DFT results

Formula, Symmetry, Functional, Current spin polarization (I_maj − I_min)/(I_maj + I_min) [%], ħω_p (minimum over directions) [eV], ω_p (maximum over directions) [eV], ρ_0λ [10⁻¹⁶ Ω m²], ρ_0λ along the optimal transport axis [10⁻¹⁶ Ω m²], ρλ along the worst axis [10⁻¹⁶ Ω m²]
ThRu2Al10, Cmcm, r²SCAN, 0.00, 1.88, 2.34, 43.4, 33.8, 59.4
Ni-Rh-Ga compound Ni3RhGa4, "R3, No. 146", r²SCAN, 0.00, 3.91, 4.32, 11.8, 10.7, 12.4
Sr-Ag-Cd compound SrAg4Cd, "P-6m2, No. 187", r²SCAN, 0.00, 4.88, 8.11, 13.4, 7.9, 20.8
Hf2InN, P63/mmc, r²SCAN, 0.00, 3.75, 4.23, 17.3, 17.2, 17.6